DFT results

crystal	case	theory	remark	result
GaN	substitutional K on the Ga site (KGa), most stable configuration of each charge state	HSE06	not checked against measurements	formation energy change ΔE_form at the VBM for defect charge -1 and a -1.5% hydrostatic change in cell volume 285 meV; formation energy change ΔE_form at the VBM for defect charge -1 and a +1.5% hydrostatic change in cell volume -283 meV; change in defect formation energy at -2% biaxial strain in the (001) plane for charge state -1, with the Fermi level at the VBM 535 meV; change in defect formation energy at +2% biaxial strain in the (001) plane for charge state -1, with the Fermi level at the VBM -732 meV; formation energy at -1% strain under [100] uniaxial stress relative to the unstrained crystal, charge state -1, energetically most favourable orientation, Fermi level at the valence band maximum 45 meV; formation energy at +1% strain under [100] uniaxial stress relative to the unstrained crystal, charge state -1, energetically most favourable orientation, Fermi level at the valence band maximum -142 meV
amorphous mixed oxide of indium, gallium and zinc in the atomic proportions 3:1:1	O atom (bonded to 2 In and 1 Zn; 3.08 Å from the defect) at an O vacancy holding one H (charge -1; as H on metal; the missing O was bonded to 3 In and 1 Ga; nearest metals Ga at 1.4 Å, In at 2.0 Å, In at 2.5 Å, In at 3.6 Å and Ga at 3.9 Å)	LAK on r2SCAN geometries	such values missed their lab check; a learned potential made the glass; metals trap two of the electrons, and in HSE06 such forms are almost never as stable as charge +1	C_Q (e²qQ/h) of ¹⁷O 4.45 MHz